Calculated properties

Formula; Case; Method; Remark; Energy of the transition state relative to the gas-phase reactant [eV]
reaction Ru(dmpd)2* → Ru(dmpd)* + dmpd* on Ru(0001) precovered with 7.5 NH per nm²; 1.59 nm² cell, dmpd: 2,4-dimethylpentadienyl; RPBE//rev-vdW-DF2; "the layer has a lower arrangement that the search missed; the saddle has no imaginary mode on a rigid slab; the saddle is mainly another motion than the bond's breaking"; 4.51
MoI4* dissociation to MoI3* + I* on C2H5/Mo(110) with 3.6 C2H5 species/nm²; 1.12 nm² cell; optB88-vdW//rev-vdW-DF2; "the same calculation in rev-vdW-DF2 missed its lab check on clean surfaces' barriers; the barrier may be too high, as the path starts above the reactants' lowest state; the saddle has no imaginary mode on a rigid slab; the layer rearranges into a higher form than its reference, and a lower one may exist"; -4.94
reaction HI* → H* + I* on Ir(111) precovered with 2.5 Me-amd per nm²; 1.61 nm² cell, Me-amd: N,N'-dimethylacetamidinate; optB88-vdW//rev-vdW-DF2; "the same calculation in rev-vdW-DF2 missed its lab check on clean surfaces' barriers; any barrier to entering the layer is left out; the saddle is mainly another motion than the bond's breaking"; -0.48
the reaction Rh(C2H4)2(acac)* → Rh(C2H4)2* + acac* on Rh(111) precovered with 11.4 Al per nm²; 1.57 nm² cell, acac: acetylacetonate; optB88-vdW//rev-vdW-DF2; "the same calculation in rev-vdW-DF2 missed its lab check on clean surfaces' barriers; the layer has a lower arrangement that the search missed; the surface itself rearranges; the search may have missed a lower arrangement of the layer"; -4.41